Relaxed structures from a DFT study of Ga on As's site near the interface of Al2O3 on As-terminated GaAs(001)

They can include metastable forms and reference structures, such as a clean host or a free molecule. Learned potentials proposed many of the starting structures, and made any amorphous part.

A periodic cell (Al56As55Ga49H4O78, charge +2), relaxed in r2SCAN:
242
Lattice="11.3358 0 0 0 11.3358 0 -0.0883 -0.3394 31.3893" pbc="T T T"
As 10.11 4.005 0.184
As 3.606 3.542 0.272
As 1.151 6.551 0.287
As 7.521 7.369 0.326
As 0.854 0.393 0.385
H -0.001 5.32 0.393
As 10.3 10.021 0.567
As 4.823 10.184 0.736
As 6.529 0.605 0.938
Ga 8.515 5.431 1.528
Ga 11.224 2.454 1.669
Ga 2.697 5.273 1.715
Ga 5.337 2.692 1.765
Ga 0.037 8.067 1.807
Ga 5.859 8.223 1.883
Ga 2.74 11.041 1.915
Ga 8.539 10.932 2.079
As 7.072 3.988 2.982
As 4.236 6.76 3.037
As 1.31 3.836 3.185
As 9.853 6.731 3.194
As 4.09 1.205 3.33
As 9.887 1.171 3.293
As 1.434 9.482 3.265
As 7.116 9.559 3.477
Ga 5.659 5.338 4.502
Ga 8.392 2.611 4.59
Ga 11.261 5.275 4.589
Ga 2.888 8.072 4.621
Ga 11.316 10.969 4.626
Ga 5.575 11.068 4.684
Ga 2.638 2.562 4.775
Ga 8.54 8.095 4.765
Ga 4.26 3.957 5.902
As 6.993 1.187 6.049
As 1.442 6.637 6.003
As 7.033 6.704 6.035
As 1.322 1.024 6.094
As 9.837 3.929 6.058
As 4.202 9.569 6.052
As 9.935 9.575 6.078
Ga 5.638 8.15 7.439
Ga 11.232 2.457 7.463
Ga 8.436 5.326 7.484
Ga 0.023 8.116 7.481
Ga 2.784 10.973 7.487
Ga 8.455 11.01 7.478
Ga 5.605 2.563 7.588
Ga 2.749 5.287 7.616
As 4.202 1.073 8.892
As 9.854 1.061 8.912
As 1.323 3.841 8.915
As 7.059 3.93 8.944
As 4.229 6.744 8.887
As 9.885 6.741 8.861
As 1.393 9.537 8.896
As 7.04 9.573 8.863
Ga 2.788 2.464 10.344
Ga 11.254 5.318 10.321
Ga 5.638 5.353 10.342
Ga 2.783 8.146 10.349
Ga 8.471 8.154 10.298
Ga 11.28 10.935 10.309
Ga 5.656 11.001 10.314
Ga 8.459 2.466 10.355
As 1.366 1.011 11.695
As 4.21 3.936 11.707
As 9.819 3.94 11.74
As 1.368 6.692 11.721
As 7.075 6.748 11.742
As 4.224 9.593 11.698
As 9.85 9.551 11.737
As 7.059 1.06 11.76
Ga 11.239 2.434 13.031
Ga 5.665 2.564 13.117
Ga 11.24 8.076 13.127
Ga 5.671 8.213 13.099
Ga 2.789 5.302 13.18
Ga 2.812 10.99 13.159
Ga 8.473 10.967 13.227
Ga 8.423 5.332 13.266
As 1.344 3.761 14.435
As 9.929 1.081 14.543
As 4.241 1.181 14.48
As 4.272 6.807 14.502
As 1.364 9.476 14.463
As 7.019 9.537 14.623
As 7.012 3.886 14.686
As 9.89 6.721 14.673
Ga 11.213 5.025 15.909
Ga 2.817 8.171 15.933
Ga 0.098 10.966 15.905
Ga 5.645 11.134 15.906
Ga 2.781 2.486 15.993
Ga 5.47 5.309 16.033
Ga 8.513 2.426 16.082
Ga 8.522 8.218 16.135
As 1.899 6.059 17.005
As 9.562 10.143 17.139
As 3.693 10.194 17.149
As 1.838 0.604 17.386
As 3.68 4.337 17.436
As 7.021 1.027 17.534
As 10.118 3.57 17.491
As 7.04 6.68 17.494
H 5.925 2.115 17.694
H 1.41 6.297 18.418
Al 8.696 5.201 18.574
Al 10.04 9.84 19.409
Al 4.248 10.252 19.499
O 9.743 6.107 19.661
Al 6.4 7.388 19.718
O 10.908 8.326 19.939
O 5.074 8.724 20.009
O 5.317 0.279 20.086
O 8.189 4.332 20.133
O 8.41 10.129 20.11
O 2.732 1.977 20.247
O 2.245 7.49 20.216
O 2.578 10.308 20.165
Al 7.269 0.118 20.296
Al 1.483 0.563 20.406
O 5.481 3.239 20.405
O 5.136 6.248 20.44
Al 1.198 9.067 20.381
O 0.065 10.65 20.404
O 8.257 1.594 20.549
Al 4.446 1.786 20.564
O 0.265 1.955 20.594
O 0.362 4.626 20.597
Al 3.949 7.542 20.696
Al 7.247 3.063 20.797
O 2.849 4.678 20.788
Al 1.553 5.908 20.761
O 7.755 7.738 20.777
Al 1.541 3.262 20.914
Al 9.895 4.75 20.897
Al 9.602 7.415 20.891
Al 4.598 4.688 21.118
Al 9.989 1.655 21.27
Al 7.881 9.227 21.852
O 9.701 3.266 22.049
O 9.747 6.052 22.142
O 9.616 8.896 22.137
O 7.209 10.909 22.114
O 1.074 9.051 22.159
O 1.781 0.607 22.274
O 4.404 1.692 22.336
O 3.777 7.707 22.433
Al 10.943 10.117 22.373
O 10.149 0.4 22.489
O 1.335 6.366 22.484
O 7.015 2.905 22.576
O 4.85 4.516 22.838
O 1.493 3.436 22.863
Al 3.413 0.382 23.014
Al 2.082 7.908 23.005
O 4.149 10.233 22.958
O 6.695 8.511 23.159
Al 4.952 8.798 23.256
Al 5.454 2.607 23.428
Al 8.575 3.058 23.398
Al 1.355 1.795 23.547
Al 7.516 0.221 23.741
Al 1.327 5.051 23.664
Al 9.541 5.934 23.858
O 8.642 1.548 24.222
O 11.213 10.329 24.182
O 6.016 0.934 24.356
O 8.507 4.508 24.352
Al 10.051 0.407 24.505
O 2.747 1.131 24.49
O 8.766 7.38 24.454
O -0.027 1.802 24.588
Al 4.614 5.054 24.567
O 11.108 5.361 24.61
O 2.771 5.599 24.565
O 8.662 10.412 24.555
O 2.072 8.472 24.668
Al 6.749 7.66 24.81
O 4.987 3.324 24.944
O 4.939 8.233 24.933
O 6.292 5.928 25.011
Al 9.128 8.884 25.326
Al 0.791 9.513 25.386
Al 7.509 4.887 25.813
Al 3.502 8.995 25.796
Al 5.622 0.363 25.987
O 4.257 10.593 25.956
Al 2.862 0.536 26.172
Al 2.74 6.04 26.343
O 7.585 8.506 26.262
O 10.739 8.746 26.285
Al -0.001 1.983 26.353
Al 10.832 5.126 26.415
O 1.912 10.344 26.397
O 10.311 0.531 26.505
O 4.147 5.033 26.481
O 9.003 5.595 26.611
Al 4.746 3.388 26.712
O 4.473 1.519 26.835
O 1.71 1.859 26.825
O 7 0.06 26.923
O 1.134 5.631 26.932
O 10.65 3.475 26.951
O 6.579 3.842 26.967
O 3.179 7.679 26.964
Al 7.727 8.389 27.985
Al 11.128 8.693 28.093
Al 10.333 0.332 28.271
O 3.769 3.149 28.429
Al 8.848 5.631 28.386
O 7.448 6.722 28.512
Al 6.952 0.128 28.635
Al 1.755 2.367 28.559
O 9.421 8.608 28.618
Al 4.46 1.395 28.734
Al 6.837 3.564 28.726
O 10.562 5.51 28.679
O 1.047 7.622 28.68
O 0.196 10.352 28.669
O 11.186 1.792 28.764
Al 1.06 5.745 28.848
Al 2.97 7.708 28.755
Al 10.577 3.557 28.935
O 8.531 3.976 28.915
O 5.154 -0.239 28.994
O 6.257 1.928 29
O 8.809 0.031 29.132
O 2.672 0.894 29.08
O 1.086 3.908 29.106
O 2.915 5.9 29.079
O 7.121 9.53 29.22
O 4.855 7.789 29.297
O 5.687 4.851 29.412
O 2.949 9.431 29.374
Al 1.759 10.748 29.536
Al 3.917 4.494 29.625
Al 6.115 6.568 29.742
Al 4.763 9.548 29.729
Al 8.81 9.73 29.944
H 6.804 0.452 30.87

A periodic cell (Al56As55Ga49H4O78, charge +1, net moment 1 μB), relaxed in r2SCAN:
242
Lattice="11.3358 0 0 0 11.3358 0 -0.0883 -0.3394 31.3893" pbc="T T T"
As 10.009 3.898 0.136
As 3.611 3.536 0.254
As 1.118 6.539 0.256
As 7.527 7.364 0.312
As 0.85 0.387 0.383
H 0.017 5.406 0.419
As 10.293 10.016 0.562
As 4.827 10.17 0.724
As 6.528 0.595 0.926
Ga 8.507 5.405 1.509
Ga 11.205 2.451 1.67
Ga 2.689 5.274 1.69
Ga 5.335 2.682 1.76
Ga 0.025 8.062 1.806
Ga 5.863 8.216 1.873
Ga 2.738 11.024 1.902
Ga 8.533 10.925 2.081
As 7.067 3.984 2.97
As 4.237 6.757 3.013
As 1.298 3.832 3.14
As 9.845 6.718 3.179
As 4.074 1.188 3.304
As 9.882 1.158 3.296
As 1.426 9.469 3.257
As 7.112 9.551 3.478
Ga 5.625 5.316 4.485
Ga 8.379 2.604 4.587
Ga 11.268 5.264 4.574
Ga 2.888 8.061 4.611
Ga 11.315 10.96 4.633
Ga 2.657 2.591 4.739
Ga 5.567 11.073 4.677
Ga 8.53 8.074 4.765
Ga 4.236 3.951 5.888
As 9.839 3.923 6.048
As 1.471 6.601 6.003
As 7.019 6.683 6.025
As 4.201 9.563 6.045
As 1.334 1.034 6.065
As 6.96 1.209 6.056
As 9.931 9.556 6.074
Ga 5.639 8.142 7.434
Ga 11.244 2.451 7.45
Ga 8.431 5.317 7.479
Ga 0.036 8.097 7.473
Ga 2.784 10.982 7.475
Ga 8.442 11.018 7.466
Ga 5.551 2.632 7.598
Ga 2.804 5.253 7.641
As 4.208 1.068 8.896
As 9.857 1.06 8.905
As 1.324 3.836 8.921
As 9.889 6.729 8.859
As 4.236 6.755 8.911
As 1.4 9.532 8.889
As 7.04 9.568 8.862
As 7.072 3.921 8.959
Ga 2.785 2.449 10.345
Ga 11.256 5.31 10.322
Ga 5.653 5.355 10.348
Ga 8.476 8.151 10.293
Ga 11.282 10.93 10.299
Ga 5.654 10.999 10.313
Ga 8.466 2.469 10.36
Ga 2.792 8.152 10.356
As 1.365 1.002 11.703
As 4.215 3.929 11.708
As 1.37 6.69 11.725
As 9.854 9.545 11.739
As 4.229 9.595 11.714
As 7.066 1.052 11.765
As 9.829 3.934 11.754
As 7.087 6.746 11.756
Ga 11.243 2.43 13.039
Ga 5.669 2.557 13.119
Ga 11.245 8.071 13.128
Ga 5.674 8.209 13.106
Ga 2.791 5.295 13.178
Ga 2.816 10.987 13.167
Ga 8.477 10.963 13.228
Ga 8.433 5.325 13.274
As 1.352 3.753 14.447
As 4.245 1.178 14.493
As 4.274 6.798 14.51
As 1.366 9.472 14.473
As 9.935 1.076 14.552
As 7.025 9.533 14.632
As 7.017 3.878 14.696
As 9.898 6.717 14.684
Ga 11.219 5.019 15.917
Ga 2.817 8.162 15.936
Ga 0.098 10.961 15.912
Ga 5.648 11.126 15.915
Ga 2.788 2.484 16.005
Ga 5.471 5.299 16.037
Ga 8.52 2.419 16.091
Ga 8.527 8.214 16.137
As 1.906 6.048 17.023
As 9.563 10.14 17.147
As 3.692 10.186 17.156
As 1.839 0.598 17.399
As 7.027 1.014 17.549
As 10.117 3.571 17.505
As 3.688 4.332 17.453
As 7.039 6.679 17.499
H 5.931 2.101 17.722
H 1.411 6.277 18.438
Al 8.694 5.204 18.578
Al 10.041 9.837 19.411
Al 4.246 10.253 19.501
O 9.741 6.11 19.669
Al 6.401 7.388 19.72
O 10.91 8.325 19.948
O 5.076 8.727 20.017
O 5.31 0.281 20.088
O 8.184 4.339 20.142
O 8.412 10.13 20.116
O 2.245 7.494 20.222
O 2.579 10.309 20.173
Al 7.269 0.123 20.276
O 2.729 1.984 20.251
Al 1.481 0.567 20.396
O 5.478 3.241 20.407
O 5.136 6.25 20.444
Al 1.199 9.07 20.386
O 0.064 10.65 20.408
O 8.258 1.599 20.55
Al 4.443 1.788 20.563
O 0.262 1.959 20.593
O 0.359 4.628 20.603
Al 3.95 7.544 20.699
Al 7.245 3.065 20.798
O 2.845 4.682 20.793
Al 1.55 5.911 20.76
O 7.755 7.74 20.782
Al 1.537 3.265 20.918
Al 9.892 4.753 20.902
Al 9.601 7.417 20.9
Al 4.595 4.69 21.116
Al 9.987 1.658 21.269
Al 7.881 9.237 21.847
O 9.7 3.267 22.052
O 9.746 6.053 22.15
O 9.615 8.9 22.14
O 7.205 10.918 22.108
O 1.073 9.054 22.163
O 1.775 0.613 22.271
O 4.399 1.694 22.335
O 3.775 7.708 22.435
Al 10.943 10.123 22.372
O 10.147 0.404 22.489
O 1.33 6.368 22.486
O 7.011 2.904 22.577
O 4.849 4.519 22.836
O 1.487 3.44 22.868
Al 3.406 0.385 23.01
Al 2.08 7.909 23.006
O 4.142 10.236 22.96
O 6.691 8.52 23.155
Al 4.949 8.803 23.255
Al 5.449 2.609 23.428
Al 8.572 3.06 23.398
Al 1.349 1.797 23.55
Al 7.512 0.225 23.737
Al 1.319 5.056 23.671
Al 9.539 5.935 23.868
O 8.637 1.55 24.222
O 11.21 10.333 24.181
O 8.499 4.51 24.348
O 6.013 0.937 24.356
O 8.759 7.385 24.449
Al 10.047 0.41 24.508
O 2.743 1.133 24.488
O -0.031 1.804 24.592
Al 4.607 5.057 24.566
O 11.104 5.368 24.62
O 2.767 5.604 24.564
O 8.658 10.415 24.55
O 2.068 8.475 24.667
Al 6.747 7.664 24.805
O 4.97 3.324 24.938
O 4.937 8.237 24.93
O 6.288 5.931 25.004
Al 9.123 8.889 25.322
Al 0.787 9.517 25.386
Al 7.502 4.889 25.81
Al 3.499 8.999 25.793
Al 5.619 0.366 25.988
O 4.255 10.595 25.953
Al 2.859 0.541 26.172
Al 2.739 6.04 26.347
O 7.579 8.514 26.254
O 10.733 8.748 26.28
Al -0.009 1.983 26.362
Al 10.829 5.135 26.437
O 1.909 10.35 26.391
O 10.304 0.526 26.499
O 4.149 5.039 26.474
O 8.992 5.605 26.598
Al 4.736 3.389 26.709
O 4.468 1.521 26.832
O 1.708 1.867 26.818
O 6.998 0.064 26.923
O 10.636 3.476 26.945
O 1.139 5.628 26.935
O 6.569 3.839 26.954
O 3.177 7.682 26.957
Al 7.719 8.397 27.978
Al 11.121 8.693 28.092
Al 10.327 0.326 28.267
O 3.762 3.155 28.417
Al 8.837 5.642 28.374
O 7.435 6.73 28.495
Al 6.946 0.132 28.637
Al 1.748 2.37 28.556
O 10.555 5.516 28.644
O 9.412 8.61 28.61
Al 4.453 1.4 28.737
O 11.185 1.789 28.739
Al 6.828 3.569 28.717
O 1.045 7.626 28.67
Al 2.968 7.712 28.748
O 0.193 10.351 28.661
Al 10.564 3.554 28.938
O 8.517 3.989 28.888
Al 1.056 5.749 28.865
O 5.146 -0.235 28.987
O 6.25 1.933 28.993
O 8.804 0.027 29.127
O 2.665 0.894 29.069
O 1.072 3.908 29.103
O 2.915 5.903 29.07
O 7.111 9.533 29.211
O 4.849 7.792 29.283
O 5.681 4.857 29.395
O 2.945 9.433 29.366
Al 1.753 10.749 29.542
Al 3.914 4.496 29.622
Al 6.111 6.572 29.736
Al 4.761 9.55 29.724
Al 8.799 9.726 29.949
H 6.825 0.425 30.859

A periodic cell (Al56As55Ga49H4O78, charge +1, net moment 1 μB), relaxed in HSE06:
242
Lattice="11.3358 0 0 0 11.3358 0 -0.0883 -0.3394 31.3893" pbc="T T T"
As 3.614 3.52 0.239
As 1.091 6.52 0.246
As 7.532 7.324 0.302
As 0.846 0.383 0.369
H 0.027 5.465 0.502
As 10.308 10.026 0.549
As 4.842 10.159 0.725
As 6.544 0.581 0.922
Ga 8.608 5.305 1.333
Ga 11.117 2.508 1.568
Ga 5.33 2.662 1.737
Ga 2.662 5.24 1.656
Ga 0.023 8.066 1.79
Ga 5.895 8.206 1.854
Ga 2.732 11.012 1.875
Ga 8.559 10.935 2.078
As 7.109 3.911 2.956
As 4.187 6.748 3.03
As 1.246 3.836 3.09
As 9.823 6.682 3.115
As 1.427 9.47 3.241
As 4.082 1.167 3.273
As 9.932 1.154 3.282
As 7.12 9.547 3.464
Ga 5.956 5.598 4.213
Ga 11.262 5.29 4.544
Ga 2.622 2.564 4.624
Ga 8.438 2.555 4.606
Ga 2.861 8.096 4.646
Ga 11.314 10.946 4.627
Ga 8.539 8.049 4.72
Ga 5.582 11.071 4.665
As 7.054 1.127 6.044
As 9.869 3.928 6.039
As 1.393 6.681 5.999
As 4.206 9.588 6.046
As 1.342 1.035 6.057
As 7.018 6.681 6.101
As 9.924 9.533 6.064
Ga 3.972 3.705 6.247
Ga 11.274 2.468 7.454
Ga 5.74 2.575 7.533
Ga 8.489 5.289 7.512
Ga 0.025 8.139 7.471
Ga 5.614 8.194 7.473
Ga 2.799 11.009 7.486
Ga 8.487 10.994 7.457
Ga 2.761 5.436 7.605
As 4.247 1.112 8.865
As 9.883 1.068 8.902
As 1.367 3.879 8.892
As 4.238 6.807 8.948
As 9.906 6.754 8.871
As 1.408 9.56 8.895
As 7.068 9.581 8.874
As 7.107 3.925 8.98
Ga 2.82 2.489 10.323
Ga 11.285 5.327 10.32
Ga 5.659 5.364 10.345
Ga 8.489 8.161 10.309
Ga 5.674 11.031 10.307
Ga 11.303 10.957 10.307
Ga 8.504 2.481 10.373
Ga 2.805 8.2 10.381
As 1.397 1.037 11.691
As 4.232 3.949 11.718
As 1.388 6.715 11.733
As 4.246 9.642 11.726
As 9.872 9.567 11.745
As 7.09 1.07 11.772
As 9.861 3.955 11.762
As 7.098 6.754 11.758
Ga 11.274 2.452 13.045
Ga 5.692 2.576 13.126
Ga 11.259 8.092 13.135
Ga 5.694 8.235 13.102
Ga 2.81 5.321 13.188
Ga 2.834 11.029 13.18
Ga 8.496 10.98 13.241
Ga 8.452 5.342 13.282
As 4.264 1.207 14.511
As 1.373 3.777 14.46
As 4.3 6.824 14.508
As 1.382 9.5 14.475
As 9.96 1.095 14.56
As 7.042 9.549 14.642
As 7.04 3.893 14.705
As 9.911 6.742 14.695
Ga 11.231 5.043 15.924
Ga 2.836 8.184 15.928
Ga 0.111 10.975 15.927
Ga 5.667 11.144 15.926
Ga 2.805 2.509 16.022
Ga 5.496 5.323 16.037
Ga 8.542 2.431 16.107
Ga 8.541 8.235 16.158
As 1.933 6.074 17.004
As 3.695 10.213 17.156
As 9.549 10.187 17.158
As 1.862 0.61 17.407
As 3.701 4.371 17.449
As 10.143 3.587 17.517
As 7.059 6.685 17.514
As 7.04 1.032 17.563
H 5.946 2.121 17.73
H 1.468 6.349 18.414
Al 8.707 5.203 18.595
Al 10.03 9.841 19.423
Al 4.235 10.251 19.507
O 9.74 6.109 19.695
Al 6.39 7.386 19.733
O 10.894 8.33 19.95
O 5.056 8.717 20.01
O 5.305 0.278 20.093
O 8.19 4.331 20.15
O 8.399 10.127 20.121
O 2.228 7.478 20.242
O 2.566 10.297 20.172
Al 7.268 0.124 20.291
O 2.726 1.979 20.265
Al 1.479 0.562 20.413
O 5.479 3.237 20.421
Al 1.183 9.065 20.398
O 0.059 10.647 20.421
O 5.124 6.248 20.456
O 8.258 1.596 20.563
Al 4.441 1.785 20.575
O 0.26 1.954 20.607
O 0.359 4.624 20.624
Al 3.936 7.54 20.706
Al 7.249 3.063 20.809
O 2.843 4.671 20.813
Al 1.551 5.898 20.799
O 7.743 7.741 20.793
Al 1.533 3.257 20.941
Al 9.89 4.755 20.923
Al 9.591 7.418 20.917
Al 4.593 4.685 21.132
Al 9.986 1.657 21.285
Al 7.873 9.236 21.855
O 9.694 3.265 22.061
O 9.605 8.9 22.142
O 7.205 10.915 22.115
O 9.742 6.053 22.171
O 1.059 9.044 22.17
O 1.777 0.611 22.28
O 4.399 1.691 22.344
O 3.768 7.713 22.439
Al 10.934 10.12 22.378
O 10.146 0.401 22.497
O 1.329 6.361 22.513
O 7.01 2.902 22.584
O 4.851 4.513 22.848
O 1.478 3.434 22.885
Al 3.406 0.384 23.019
Al 2.075 7.907 23.012
O 4.137 10.234 22.957
O 6.682 8.522 23.163
Al 4.942 8.805 23.265
Al 5.447 2.61 23.432
Al 8.567 3.057 23.407
Al 1.345 1.789 23.56
Al 7.515 0.225 23.742
Al 1.311 5.047 23.695
Al 9.535 5.928 23.892
O 8.639 1.546 24.224
O 11.204 10.326 24.183
O 6.016 0.933 24.357
O 8.489 4.504 24.356
Al 10.048 0.406 24.515
O 2.738 1.126 24.491
O 8.754 7.385 24.452
O -0.032 1.795 24.601
Al 4.604 5.048 24.578
O 11.099 5.354 24.642
O 2.763 5.591 24.577
O 8.659 10.415 24.553
O 2.062 8.476 24.668
Al 6.745 7.662 24.808
O 4.962 3.316 24.941
O 4.933 8.239 24.935
O 6.284 5.931 25.01
Al 9.121 8.887 25.321
Al 0.782 9.515 25.387
Al 7.495 4.887 25.818
Al 3.489 8.997 25.793
O 4.245 10.592 25.947
Al 5.607 0.361 25.984
Al 2.853 0.535 26.172
O 7.581 8.515 26.254
O 10.731 8.746 26.278
Al -0.013 1.977 26.373
Al 2.735 6.028 26.356
O 1.911 10.338 26.39
O 10.306 0.518 26.498
O 4.147 5.032 26.474
Al 10.825 5.11 26.467
O 8.992 5.605 26.589
Al 4.734 3.381 26.711
O 4.458 1.511 26.826
O 1.706 1.856 26.816
O 6.978 0.049 26.92
O 1.14 5.608 26.945
O 10.631 3.458 26.968
O 6.554 3.834 26.95
O 3.17 7.675 26.954
Al 7.721 8.401 27.976
Al 11.119 8.683 28.088
Al 10.332 0.316 28.261
O 3.773 3.149 28.408
Al 8.834 5.645 28.36
O 7.435 6.738 28.487
Al 6.94 0.135 28.629
Al 1.718 2.349 28.556
O 10.551 5.505 28.64
O 9.413 8.604 28.608
Al 4.448 1.394 28.723
O 11.208 1.764 28.733
Al 6.81 3.568 28.716
O 1.04 7.616 28.667
Al 2.957 7.705 28.742
O 0.191 10.337 28.658
O 8.477 4.021 28.859
Al 1.05 5.733 28.865
O 5.144 -0.24 28.997
O 6.238 1.926 28.978
Al 10.554 3.534 29.022
O 8.803 0.018 29.101
O 2.664 0.89 29.068
O 1.071 3.892 29.128
O 2.908 5.899 29.07
O 7.117 9.532 29.213
O 4.842 7.79 29.281
O 5.666 4.861 29.392
O 2.941 9.424 29.369
Al 1.75 10.742 29.533
Al 3.907 4.491 29.602
Al 6.108 6.572 29.719
Al 4.755 9.543 29.72
Al 8.807 9.735 29.93
H 6.829 0.43 30.86
As 9.495 3.118 31.384

A periodic cell (Al56As55Ga49H4O78), relaxed in HSE06:
242
Lattice="11.3358 0 0 0 11.3358 0 -0.0883 -0.3394 31.3893" pbc="T T T"
As 3.634 3.528 0.248
As 1.089 6.514 0.229
As 7.573 7.381 0.274
As 0.859 0.406 0.375
H 0.021 5.469 0.499
As 10.326 10.045 0.548
As 4.855 10.205 0.728
As 6.557 0.619 0.914
Ga 8.6 5.312 1.33
Ga 11.114 2.531 1.555
Ga 2.699 5.287 1.656
Ga 5.386 2.716 1.759
Ga 0.044 8.08 1.775
Ga 5.903 8.228 1.836
Ga 2.756 11.059 1.895
Ga 8.564 10.958 2.068
As 7.12 4.024 2.938
As 4.261 6.775 2.968
As 1.263 3.842 3.062
As 9.838 6.705 3.094
As 1.441 9.489 3.235
As 4.1 1.23 3.303
As 9.928 1.18 3.278
As 7.132 9.569 3.45
Ga 5.659 5.346 4.428
Ga 11.251 5.272 4.506
Ga 8.388 2.596 4.553
Ga 2.921 8.083 4.57
Ga 11.321 10.966 4.612
Ga 2.598 2.631 4.698
Ga 8.552 8.063 4.706
Ga 5.594 11.093 4.658
Ga 4.313 3.892 5.803
As 1.461 6.622 5.941
As 9.85 3.928 6.02
As 7.045 6.688 6.003
As 9.943 9.544 6.047
As 4.223 9.576 6.026
As 1.347 1.032 6.052
As 6.993 1.204 6.056
Ga 11.238 2.443 7.417
Ga 0.046 8.102 7.442
Ga 5.668 8.153 7.401
Ga 8.456 11.008 7.428
Ga 8.446 5.312 7.462
Ga 2.811 10.992 7.466
Ga 5.546 2.657 7.551
Ga 2.671 5.36 7.663
As 9.912 6.723 8.847
As 9.872 1.045 8.894
As 4.247 1.063 8.89
As 1.329 3.804 8.915
As 7.096 3.902 8.946
As 4.27 6.736 8.876
As 1.421 9.528 8.872
As 7.063 9.562 8.857
Ga 2.824 2.434 10.334
Ga 8.483 2.462 10.345
Ga 5.68 5.328 10.33
Ga 11.269 5.301 10.314
Ga 2.814 8.139 10.332
Ga 8.498 8.144 10.277
Ga 11.303 10.924 10.283
Ga 5.67 10.992 10.301
As 1.385 0.997 11.697
As 4.233 3.924 11.71
As 1.391 6.683 11.719
As 7.106 6.735 11.744
As 9.873 9.542 11.736
As 4.249 9.58 11.708
As 7.088 1.043 11.765
As 9.847 3.922 11.755
Ga 11.264 2.423 13.039
Ga 5.691 2.547 13.117
Ga 11.263 8.066 13.12
Ga 5.698 8.2 13.097
Ga 2.81 5.292 13.178
Ga 2.834 10.976 13.161
Ga 8.496 10.96 13.229
Ga 8.449 5.317 13.27
As 4.262 1.168 14.497
As 1.368 3.751 14.454
As 4.301 6.793 14.509
As 1.381 9.468 14.478
As 9.955 1.071 14.564
As 7.043 9.525 14.637
As 7.037 3.869 14.702
As 9.911 6.717 14.688
Ga 11.23 5.02 15.921
Ga 2.838 8.154 15.928
Ga 0.111 10.951 15.925
Ga 5.665 11.118 15.924
Ga 2.804 2.476 16.005
Ga 5.494 5.294 16.039
Ga 8.539 2.413 16.107
Ga 8.542 8.213 16.15
As 1.937 6.042 17.01
As 3.693 10.19 17.161
As 9.55 10.163 17.161
As 1.863 0.588 17.407
As 3.701 4.333 17.447
As 10.133 3.578 17.523
As 7.053 6.672 17.518
As 7.036 1.012 17.566
H 5.941 2.099 17.735
H 1.474 6.31 18.424
Al 8.706 5.201 18.603
Al 10.031 9.838 19.428
Al 4.233 10.253 19.512
O 9.739 6.109 19.704
Al 6.39 7.386 19.736
O 10.895 8.329 19.961
O 5.057 8.719 20.017
O 5.301 0.281 20.097
O 8.4 10.129 20.126
O 8.189 4.334 20.161
O 2.227 7.479 20.248
O 2.566 10.298 20.183
Al 7.269 0.127 20.289
O 2.724 1.98 20.274
Al 1.477 0.563 20.425
O 5.479 3.239 20.427
Al 1.182 9.066 20.407
O 0.059 10.648 20.424
O 5.12 6.25 20.461
O 8.258 1.6 20.566
Al 4.44 1.787 20.582
O 0.258 1.956 20.614
O 0.358 4.625 20.635
Al 3.935 7.544 20.714
Al 7.248 3.064 20.819
O 2.842 4.672 20.821
Al 1.55 5.899 20.809
O 7.742 7.744 20.797
Al 9.888 4.758 20.936
Al 9.59 7.419 20.928
Al 1.531 3.258 20.956
Al 4.592 4.688 21.14
Al 9.984 1.66 21.294
Al 7.871 9.241 21.86
O 9.693 3.267 22.07
O 9.604 8.904 22.146
O 7.207 10.923 22.117
O 9.74 6.056 22.183
O 1.057 9.046 22.179
O 1.774 0.619 22.292
O 4.399 1.698 22.35
O 3.765 7.72 22.446
Al 10.931 10.123 22.39
O 10.147 0.404 22.503
O 1.328 6.363 22.522
O 7.01 2.904 22.593
O 1.475 3.439 22.899
O 4.853 4.522 22.853
O 4.14 10.244 22.947
Al 3.406 0.391 23.026
Al 2.074 7.909 23.024
O 6.679 8.529 23.163
Al 4.939 8.815 23.27
Al 5.449 2.61 23.443
Al 8.567 3.063 23.418
Al 1.343 1.794 23.58
Al 7.519 0.23 23.746
Al 1.308 5.055 23.715
Al 9.536 5.934 23.91
O 8.642 1.551 24.23
O 11.203 10.329 24.192
O 6.02 0.941 24.362
O 8.484 4.512 24.361
Al 10.05 0.411 24.54
O 2.745 1.134 24.497
O 8.754 7.398 24.452
O -0.03 1.795 24.623
Al 4.605 5.056 24.586
O 2.765 5.604 24.584
O 8.66 10.421 24.556
O 11.098 5.367 24.657
O 2.063 8.485 24.675
Al 6.744 7.674 24.813
O 4.958 3.323 24.946
O 4.933 8.253 24.939
O 6.284 5.943 25.01
Al 9.123 8.895 25.329
Al 0.783 9.522 25.4
Al 7.493 4.899 25.828
Al 3.488 9.014 25.804
O 4.254 10.606 25.947
Al 5.615 0.376 25.997
Al 2.863 0.55 26.184
O 7.579 8.531 26.251
O 10.732 8.753 26.286
Al -0.015 1.978 26.408
Al 2.743 6.04 26.372
O 1.922 10.348 26.387
O 10.302 0.511 26.505
O 4.156 5.045 26.473
Al 10.826 5.128 26.499
O 8.986 5.625 26.584
Al 4.735 3.393 26.72
O 4.462 1.524 26.832
O 1.717 1.874 26.812
O 6.99 0.07 26.925
O 1.152 5.615 26.95
O 10.619 3.468 26.966
O 6.551 3.844 26.953
O 3.177 7.689 26.959
Al 7.715 8.417 27.976
Al 11.117 8.688 28.104
Al 10.329 0.31 28.274
O 3.769 3.166 28.41
Al 8.83 5.67 28.359
O 7.42 6.752 28.464
Al 6.945 0.142 28.639
Al 1.739 2.368 28.554
O 10.555 5.529 28.604
O 9.407 8.608 28.611
Al 4.453 1.41 28.739
O 11.218 1.767 28.696
Al 6.809 3.589 28.726
O 1.047 7.628 28.668
O 0.198 10.342 28.66
Al 2.965 7.719 28.751
O 8.472 4.049 28.852
Al 1.055 5.747 28.884
O 5.145 -0.226 28.987
O 6.239 1.944 28.979
Al 10.555 3.538 29.025
O 8.804 0.011 29.113
O 2.669 0.9 29.061
O 1.068 3.902 29.12
O 2.917 5.91 29.064
O 7.107 9.545 29.206
O 4.839 7.808 29.289
O 5.668 4.882 29.395
O 2.942 9.44 29.369
Al 1.752 10.757 29.549
Al 3.912 4.503 29.623
Al 6.114 6.595 29.726
Al 4.754 9.564 29.732
Al 8.79 9.72 29.958
H 6.841 0.472 30.849
As 9.503 3.14 31.354
